Simulation summary

With r2SCAN+rVV10, we obtain for SiSeS (Cmmm) (at 600 K) a lattice contribution to the thermal conductivity along a within one grain of size 100 nm of 0.45 W/(m K), an intragrain lattice thermal conductivity along b for a grain size of 100 nm of 0.32 W/(m K) and a κ_L ∥ c (within one 100 nm grain) of 8.1 W/(m K).
With r2SCAN+U, we obtain for orthorhombic NdCoO3 (Pnma) (at 600 K) a lattice contribution to the thermal conductivity along a within one grain of size 100 nm of 2.6 W/(m K), an intragrain lattice thermal conductivity along b for a grain size of 100 nm of 2.3 W/(m K) and a κ_L ∥ c (within one 100 nm grain) of 2.7 W/(m K).
With DFT (r2SCAN), we obtain for Rh2O3(II) (at 300 K) a lattice contribution to the thermal conductivity along a within one grain of size 100 nm of 19 W/(m K), an intragrain lattice thermal conductivity along b for a grain size of 100 nm of 22 W/(m K) and a κ_L ∥ c (within one 100 nm grain) of 24 W/(m K).
Calculations on NaSr3BiO6 (R-3c) (at 600 K) with DFT (r2SCAN) yield a lattice contribution to the thermal conductivity along a within one grain of size 100 nm of 1.6 W/(m K), an intragrain lattice thermal conductivity along b for a grain size of 100 nm of 1.6 W/(m K) and a κ_L ∥ c (within one 100 nm grain) of 1.8 W/(m K).
With r2SCAN+U+rVV10, we obtain for Cs3Cr2Br9 (P6_3/mmc) (at 300 K) a lattice contribution to the thermal conductivity along a within one grain of size 100 nm of 0.43 W/(m K), an intragrain lattice thermal conductivity along b for a grain size of 100 nm of 0.43 W/(m K) and a κ_L ∥ c (within one 100 nm grain) of 0.41 W/(m K).
Calculations on YMgScS4 (Imma) (at 600 K) with DFT (r2SCAN) yield a lattice contribution to the thermal conductivity along a within one grain of size 100 nm of 2.5 W/(m K), an intragrain lattice thermal conductivity along b for a grain size of 100 nm of 2.9 W/(m K) and a κ_L ∥ c (within one 100 nm grain) of 2.5 W/(m K).
Calculations on RuSbO4 (I41md) (at 600 K) with DFT (r2SCAN) yield a lattice contribution to the thermal conductivity along a within one grain of size 100 nm of 10 W/(m K), an intragrain lattice thermal conductivity along b for a grain size of 100 nm of 10 W/(m K) and a κ_L ∥ c (within one 100 nm grain) of 14 W/(m K).
With DFT (r2SCAN), we obtain for CdO (P3m1) (at 300 K) a lattice contribution to the thermal conductivity along a within one grain of size 100 nm of 7.2 W/(m K), an intragrain lattice thermal conductivity along b for a grain size of 100 nm of 7.2 W/(m K) and a κ_L ∥ c (within one 100 nm grain) of 5.6 W/(m K).
Calculations on CuIn2PSe2 (I-4m2) (at 300 K) with r2SCAN+rVV10 yield a lattice contribution to the thermal conductivity along a within one grain of size 100 nm of 4.2 W/(m K), an intragrain lattice thermal conductivity along b for a grain size of 100 nm of 4.2 W/(m K) and a κ_L ∥ c (within one 100 nm grain) of 2.3 W/(m K).
With r2SCAN+U, we obtain for ZnFe(PO4)2 (P2_1/m) (at 600 K) (remark: metallic, and in good metals electrons carry most of the heat; the lattice part leaves out scattering by electrons, so may be too high) a lattice contribution to the thermal conductivity along a within one grain of size 100 nm of 1.5 W/(m K), an intragrain lattice thermal conductivity along b for a grain size of 100 nm of 1.5 W/(m K) and a κ_L ∥ c (within one 100 nm grain) of 1.4 W/(m K).
Calculations on La3MnGa5O14 (P321) (at 300 K) with r2SCAN+U yield a lattice contribution to the thermal conductivity along a within one grain of size 100 nm of 1.2 W/(m K), an intragrain lattice thermal conductivity along b for a grain size of 100 nm of 1.2 W/(m K) and a κ_L ∥ c (within one 100 nm grain) of 1.9 W/(m K).
With DFT (r2SCAN), we obtain for CuAlSiSe4 (I-4) (at 300 K) a lattice contribution to the thermal conductivity along a within one grain of size 100 nm of 2.5 W/(m K), an intragrain lattice thermal conductivity along b for a grain size of 100 nm of 2.5 W/(m K) and a κ_L ∥ c (within one 100 nm grain) of 3.5 W/(m K).
Calculations on Y4C7 (P21/c) (at 300 K) with DFT (r2SCAN) yield a lattice contribution to the thermal conductivity along a within one grain of size 100 nm of 5.7 W/(m K), an intragrain lattice thermal conductivity along b for a grain size of 100 nm of 2.0 W/(m K) and a κ_L ∥ c (within one 100 nm grain) of 2.4 W/(m K).
With DFT (r2SCAN), we obtain for NdBi2O4Br (P4/mmm) (at 300 K) a lattice contribution to the thermal conductivity along a within one grain of size 100 nm of 6.2 W/(m K), an intragrain lattice thermal conductivity along b for a grain size of 100 nm of 6.2 W/(m K) and a κ_L ∥ c (within one 100 nm grain) of 0.74 W/(m K).
With DFT (r2SCAN), we obtain for NaAlH4 (I41/a) (at 300 K) a lattice contribution to the thermal conductivity along a within one grain of size 100 nm of 2.8 W/(m K), an intragrain lattice thermal conductivity along b for a grain size of 100 nm of 2.8 W/(m K) and a κ_L ∥ c (within one 100 nm grain) of 2.2 W/(m K).
With r2SCAN+U, we obtain for Ba2VO(PO4)2 (C2/c) (at 300 K) a lattice contribution to the thermal conductivity along a within one grain of size 100 nm of 1.1 W/(m K), an intragrain lattice thermal conductivity along b for a grain size of 100 nm of 0.70 W/(m K) and a κ_L ∥ c (within one 100 nm grain) of 1.5 W/(m K).